Simulation summary

Within MACE-MPA-0 (machine-learned potential), a (100) slab of AlTaO$_4$ (space group I$\bar{4}$m2) (t$_{film}$ = 3.8 Å) is found to have an E$_{surf}$ of 0.77 J m-2.
Within rigid-ion Morse (force field), a (100) slab of theta-Al$_2$O$_3$ (t$_{film}$ = 17.3 Å) is found to have an E$_{surf}$ of 1.73 J m-2. In experiments on Al2O3 (phase not stated), the mean surface energy is 0.905 J/m² (face).
Within DFT-PBEsol, a (110) slab of B2 MgAg (t$_{film}$ = 9.3 Å) is found to have an E$_{surf}$ of 0.96 J m-2.
A (11$\bar{2}$0) slab of Mg$_2$Sb$_3$ (space group P$\bar{3}$m1) (t$_{film}$ = 9.6 Å) was studied in PBE+D3(BJ) (remark: doubtful: it includes the strain energy of another functional's geometry), where its E$_{surf}$ equals 0.63 J m-2.
Within DFT-PBE, the (100) surface of WTi5C6 (space group C2/m) (19.2 Å film) (remark: doubtful: it includes the strain energy of another functional's geometry) is found to have an E$_{surf}$ of 1.59 J m-2.
The (111) surface of L12 Fe3Pt (space group Pm-3m) (8.5 Å film) was studied in SevenNet-l3i5 (machine-learned potential), where its E$_{surf}$ equals 1.58 J m-2.
Within DFT-r2SCAN, the (111) surface of L12 La3In (space group Pm-3m) (11.7 Å film) is found to have an E$_{surf}$ of 0.78 J m-2.
Within DFT-PBEsol, a (110) slab of NiSi$_2$ (space group Fm$\bar{3}$m) (t$_{film}$ = 9.5 Å) is found to have an E$_{surf}$ of 1.37 J m-2.
The (010) surface of In2GaP2As (space group Imm2) (6.1 Å film) was studied in PET-OMAD-S (machine-learned potential), where its E$_{surf}$ equals 0.75 J m-2.
Within DFT-PBEsol, a (0001) slab of hexagonal CrSi$_2$ (t$_{film}$ = 10.5 Å) (remark: doubtful) is found to have an E$_{surf}$ of 2.17 J m-2.
The (11-20) surface of CdZnSe2 (space group R3m) (6.2 Å film) was studied in DFT-PBEsol, where its E$_{surf}$ equals 0.36 J m-2.
Within CHGNet 0.3.0 (machine-learned potential), the (10-10) surface of wurtzite InN (space group P63mc) (9.2 Å film) is found to have an E$_{surf}$ of 0.65 J m-2.
A (110) slab of fcc In (t$_{film}$ = 11.8 Å) was studied in BLYP, where its E$_{surf}$ equals 0.19 J m-2. Experiment gives In (I4/mmm) a mean surface energy of 0.63 J/m² (generally measured just below the melting point).
Within PET-OMAD-S (machine-learned potential), a (110) slab of TiSnS$_4$ (space group Imma) (t$_{film}$ = 10.0 Å) is found to have an E$_{surf}$ of 0.37 J m-2.
Within EAM (force field), a (110) slab of CoAg (space group P4/nmm) (t$_{film}$ = 7.7 Å) is found to have an E$_{surf}$ of 1.29 J m-2.
Within TPSS, a (100) slab of CsCNS (space group Pnma) (t$_{film}$ = 8.2 Å) (remark: doubtful: it includes the strain energy of another functional's geometry) is found to have an E$_{surf}$ of 0.05 J m-2.
Within DFT-PBEsol, a (100) slab of K$_2$PtH$_4$ (space group I4/mmm) (t$_{film}$ = 14.2 Å) is found to have an E$_{surf}$ of 0.25 J m-2.
A (11$\bar{2}$0) slab of Ga$_2$AlAs$_3$ (space group P3m1) (t$_{film}$ = 6.1 Å) was studied in PET-MAD-S 1.6 (machine-learned potential), where its E$_{surf}$ equals 0.79 J m-2.
A (100) slab of ordered InTe$_{0.5}$S$_{0.5}$ (space group Pmn2$_1$) (t$_{film}$ = 6.4 Å) was studied in DFT-PBE, where its E$_{surf}$ equals 0.29 J m-2.
Within DFT-PBE, a (10$\bar{1}$0) slab of VNbC$_2$ (space group R$\bar{3}$m) (t$_{film}$ = 5.3 Å) is found to have an E$_{surf}$ of 3.10 J m-2.
Within DFT-PBEsol, a (100) slab of YAl$_3$N$_4$ (space group C2/m) (t$_{film}$ = 9.9 Å) (remark: doubtful: it includes the strain energy of another functional's geometry) is found to have an E$_{surf}$ of 2.13 J m-2.
A (010) slab of ordered Hf$_{0.5}$Ti$_{0.5}$Si (space group Pmc2$_1$) (t$_{film}$ = 10.3 Å) was studied in DFT-PBE, where its E$_{surf}$ equals 2.34 J m-2.
Within DFT (LDA), the (010) surface of Ir5CoAl6 (space group Cmmm) (12.7 Å film) (remark: doubtful: it includes the strain energy of another functional's geometry) is found to have an E$_{surf}$ of 2.39 J m-2.
Within r2SCAN+D3(BJ), a (100) slab of umangite (Cu$_3$Se$_2$) (t$_{film}$ = 12.5 Å) (remark: doubtful: it includes the strain energy of another functional's geometry) is found to have an E$_{surf}$ of 1.38 J m-2.